DFT results

Calculations on the (11-20) face of trigonal Cd1 Mg1 Se3 Zn1 (P3m1) (film 6.2 angstroms in thickness) with LDA yield an ionization energy of 6.0 eV.

Calculations on orthorhombic Au2 Bi1 In1 (Pmma) with PBEsol yield a mean atomic volume of 24 Å³ per atom.

Calculations on the (100) surface of Zr8Au (I4/mmm) (14.3 Å film) with BEEF-vdW yield a work function of 3.6 eV.

Calculations on hexagonal Ru1 Se2 Zr6 (P-62m) with PBEsol yield a formation enthalpy of -0.8 eV/atom.

Calculations on monoclinic Cd2 Cs1 Pb1 Rb1 Se4 (Cm) with PBEsol yield a formation enthalpy of -0.8 eV/atom.

With SevenNet-l3i5 (machine-learned potential), we obtain for the neutral point defect P_Al (site 3 of 3) in triclinic ordered In0.25Al0.75P0.5As0.5 (P1) (32-atom supercell, elemental reference states) a defect formation enthalpy ΔH_f of 2.3 eV.

With LDA, we obtain for the point defect As_Ge (next to 3 Ge and 1 Sn) in monoclinic ordered Sn0.6Ge0.4 (Cm) (sublattice concentration 1/12) a density of electronic states g(E) within roughly 0.4 eV on either side of the Fermi level of 0.134 states/eV per atom.

With PBEsol, we obtain for Pt substituting for Pd (site 1 of 2) in Fe2CoPd (P4/mmm) (8.33% Pt) a density of electronic states g(E) within roughly 0.4 eV on either side of the Fermi level of 0.835 states/eV per atom, a spin polarization around the Fermi energy of -61.88 %, a total magnetic moment per cell of 92.16 Bohr magnetons and a largest single-site spin moment (m_max) of 3.004 Bohr magnetons.

With HSE06, we obtain for the (100) face of tetragonal Cr1 N5 Nb4 (I4/m) (film 10.3 angstroms in thickness) a density of electronic states g(E) within roughly 0.2 eV on either side of the Fermi level of 0.292 states/eV per atom, a spin polarization around the Fermi energy of -22.82 % and a largest single-site spin moment (m_max) of 2.653 Bohr magnetons.

Calculations on the point defect Li_Si in alpha-quartz SiO2 (P3221) (with 16.7% lithium) with r²SCAN yield a total magnetic moment per cell of 3 Bohr magnetons and a largest single-site spin moment (m_max) of 0.653 Bohr magnetons.

With HSE06, we obtain for a neutral He interstitial in CsRbAuP (Ama2) (32-atom cell, from the pure elements) (remark: doubtful: it includes the strain energy of another functional's geometry) a defect formation enthalpy ΔH_f of 0.6 eV.

Calculations on B8 AlAs with revTPSS yield a density of electronic states g(E) within roughly 0.4 eV on either side of the Fermi level of 0.209 states/eV per atom.

Calculations on the (11-20) face of hexagonal Fr1 Lu1 S2 (P63/mmc) (film 4.0 angstroms in thickness) with r²SCAN yield an ionization energy of 5.1 eV.

With PBEsol, we obtain for triclinic As1 Cd1 O5 Sb1 (P-1) a formation enthalpy of -1.4 eV/atom.

Calculations on the (100) face of tetragonal Ba1 Ge2 Sn2 (I4/mmm) (film 4.9 angstroms in thickness) with HSEsol yield a density of electronic states g(E) within roughly 0.2 eV on either side of the Fermi level of 0.429 states/eV per atom.

With r²SCAN, we obtain for monoclinic Br2 Cl4 K1 V2 (C2) a formation enthalpy of -1.7 eV/atom.

Calculations on tetragonal Cu1 Pd1 Sn1 (P4/nmm) with LDA yield a calculated E_gap of 0.0 eV.

Calculations on the (110) surface of TiFeCuAl (F-43m) (12.4 Å film) with r²SCAN yield a calculated E_gap of 0.0 eV.

With r²SCAN, we obtain for the (010) face of orthorhombic Pd1 Zn5 (Cmmm) (film 5.8 angstroms in thickness) (remark: doubtful) a density of electronic states g(E) within roughly 0.2 eV on either side of the Fermi level of 0.376 states/eV per atom.

With optPBE-vdW, we obtain for the point defect Nb_Ti in L12 TiAl3 (Pm-3m) (sublattice concentration 1/8) a density of electronic states g(E) within roughly 0.4 eV on either side of the Fermi level of 0.569 states/eV per atom.

Calculations on NbW2MoTe8 (P3m1) with r2SCAN+rVV10 yield a density of electronic states g(E) within roughly 0.4 eV on either side of the Fermi level of 0.300 states/eV per atom.

Calculations on the neutral point defect Vac_Cd (site 2 of 4) in monoclinic Cd4 S5 Te1 Zn2 (Cm) (24 atoms/cell) with r2SCANh (remark: doubtful: a hybrid seldom loses a moment, so this one has probably kept a false state from its start) yield a calculated widest DOS gap near the Fermi level E_F of 1.851 eV, a calculated energy gap between occupied and unoccupied states of 0.000 eV, a total magnetic moment per cell of 0.000 Bohr magnetons and a largest single-site spin moment (m_max) of 0.111 Bohr magnetons.

Calculations on the point defect Sn_P (3-fold site) in monoclinic Ba1 P3 (C2/m) (sublattice concentration 1/24) with DD-r2SCANH (remark: doubtful) yield a total magnetic moment per cell of 0.500 Bohr magnetons and a largest single-site spin moment (m_max) of 0.074 Bohr magnetons.

Calculations on tetragonal Cu1 In3 P2 S2 (P-4m2) with B3LYP yield a calculated widest DOS gap near the Fermi level E_F of 1.253 eV and a calculated energy gap between occupied and unoccupied states of 1.253 eV.

Calculations on tetragonal Au1 Ir3 Y4 (P4/mmm) with MS2 yield a formation enthalpy of -0.8 eV/atom.

Calculations on the point defect Ga_Zn in cubic Be1 S4 Zn3 (P-43m) (sublattice concentration 1/12) with r²SCAN yield an a of 5.285 Å, a mean dopant-site bond length (CN = 4) of 2.466 Å and a change in average atomic volume of 1.487 %.

Calculations on Ti2TaCo3 (Imma) with EAM (force field) yield a bulk modulus B_0 of 149 GPa.

Calculations on Pd4InGa5 (Cm) with r²SCAN yield a calculated E_gap of 0.0 eV.

Calculations on trigonal ordered AlAs0.5Sb0.5 (P3m1) with r2SCAN+D3(BJ)+SOC yield a m_e* of 0.22 m₀.

Calculations on the (100) face of tetragonal La1 Ni1 P2 V1 (I-4m2) (film 7.6 angstroms in thickness) with HSE06 yield an electron affinity χ of 3.7 eV.

Calculations on the point defect Si_B in rhombohedral B2 Ca1 In1 O6 (R-3) (sublattice concentration 1/8) with PBEsol yield a density of electronic states g(E) within roughly 0.4 eV on either side of the Fermi level of 0.455 states/eV per atom.

With HSE06, we obtain for the (110) face of orthorhombic Cu1 Mo1 O4 (Cmcm) (film 14.4 angstroms in thickness) a calculated E_gap of 1.9 eV.